Crystal; Symmetry; System; Functional; Remark; Result
lone Sb atom on a substrate-free h-BN monolayer having a single vacancy at an N site; -; -; RPBE on r2SCAN+rVV10 geometries; the same calculation in r2SCAN+rVV10 missed its lab check; "binding energy (at its deepest site, against the free atom, positive if bound) 3.57 eV; energy relative to the free atom (at the transition state for passing through) 2.99 eV; energy relative to an adatom on the pristine sheet (at its deepest site) -3.69 eV; energy relative to an adatom on the pristine sheet (at the transition state for passing through) 2.88 eV"
one Ti atom on free-standing monolayer 1H-WSe2 with a vacancy of one W and all its six Se neighbours; -; -; HSE06+rVV10 on r2SCAN+rVV10 geometries; "the same calculation in r2SCAN+rVV10 missed its lab check; includes a lasting relaxation of the sheet; the empty opening is metastable"; "binding energy (at its deepest site, against the free atom, positive if bound) 6.10 eV; energy relative to an adatom on the pristine sheet (at its deepest site) -4.74 eV"
lone Cr atom on a substrate-free pristine 1H-NbS2 single layer; -; -; r2SCAN+rVV10 on rev-vdW-DF2 geometries; "this method missed its lab check; noisy, as this method makes the sheet falsely magnetic"; "binding energy (at its deepest site, against the free atom, positive if bound) 3.41 eV; energy relative to the free atom (at the transition state for passing through) 0.14 eV"
Pb single atom on defective free-standing 1H-MoS2 monolayer with a seven-atom vacancy (1 Mo + its 6 S neighbours); -; -; HSE06+rVV10 on r2SCAN+rVV10 geometries; "the same calculation in r2SCAN+rVV10 missed its lab check; the empty opening is metastable"; "binding energy (at its deepest site, against the free atom, positive if bound) 7.14 eV; energy relative to an adatom on the pristine sheet (at its deepest site) -6.03 eV"
one Pt atom on free-standing monolayer 1T-ZrS2 with two S vacancies, one in each face and as close as they can be; -; -; RPBE on r2SCAN+rVV10 geometries; "the same calculation in r2SCAN+rVV10 missed its lab check; the empty opening is metastable"; "binding energy (at its deepest site, against the free atom, positive if bound) 5.80 eV; energy relative to the free atom (at the transition state for passing through) -4.53 eV; energy relative to an adatom on the pristine sheet (at its deepest site) -1.83 eV; energy relative to an adatom on the pristine sheet (at the transition state for passing through) -0.57 eV"
lone Na atom on a substrate-free pristine 1H-WSe2 single layer; -; -; rev-vdW-DF2 on r2SCAN+rVV10 geometries; the same calculation in r2SCAN+rVV10 missed its lab check; "binding energy (at its deepest site, against the free atom, positive if bound) 0.52 eV; energy relative to the free atom (at the transition state for passing through) 5.53 eV"
isolated Au atom on free-standing monolayer 1H-MoS2 stretched biaxially by 2%, with two closest-spaced S vacancies on opposite faces; -; -; rev-vdW-DF2 on r2SCAN+rVV10 geometries; the same calculation in r2SCAN+rVV10 missed its lab check; "binding energy (at its deepest site, against the free atom, positive if bound) 3.02 eV; energy relative to an adatom on the pristine sheet (at its deepest site) -2.11 eV"
isolated Pd atom on suspended defect-free single-layer 2H-WSe2, strained 2% biaxially in tension; -; -; r2SCAN+rVV10; this method missed its lab check; "binding energy (at its deepest site, against the free atom, positive if bound) 2.40 eV; energy relative to the free atom (at the transition state for passing through) 0.47 eV; energy relative to bulk Pd (at its deepest site) 2.04 eV; energy relative to bulk Pd (at the transition state for passing through) 4.91 eV"
one In atom on free-standing monolayer 1H-MoS2 with three empty S columns about one ring; -; -; RPBE on r2SCAN+rVV10 geometries; the same calculation in r2SCAN+rVV10 missed its lab check; "binding energy (at its deepest site, against the free atom, positive if bound) 2.71 eV; energy relative to the free atom (at the transition state for passing through) 0.25 eV; energy relative to an adatom on the pristine sheet (at its deepest site) -2.04 eV; energy relative to an adatom on the pristine sheet (at the transition state for passing through) 0.92 eV"
isolated Rh atom on free-standing monolayer h-BN with a tetravacancy (one N and its 3 neighbours removed) whose 6 rim sites are occupied by O; -; -; rev-vdW-DF2 on r2SCAN+rVV10 geometries; the same calculation in r2SCAN+rVV10 missed its lab check; "binding energy (at its deepest site, against the free atom, positive if bound) 1.11 eV; energy relative to the free atom (at the transition state for passing through) -0.72 eV; energy relative to an adatom on the pristine sheet (at its deepest site) 0.22 eV; energy relative to an adatom on the pristine sheet (at the transition state for passing through) 0.61 eV"
individual Zr atom on a substrate-free, vacancy-free h-BN single layer; -; -; r2SCAN+rVV10; this method missed its lab check; "binding energy (at its deepest site, against the free atom, positive if bound) 1.01 eV; energy relative to the free atom (at the transition state for passing through) 4.41 eV; energy relative to bulk Zr (at its deepest site) 4.94 eV; energy relative to bulk Zr (at the transition state for passing through) 10.37 eV"
Al; Fm-3m; Cu-O pair (Cu on Al's site and interstitial O), 108-site supercell, 2.17 Å apart, sharing no host neighbours, O beside 3 Al; DFT (r2SCAN); not checked against measurements; binding energy (positive if they attract) -0.288 eV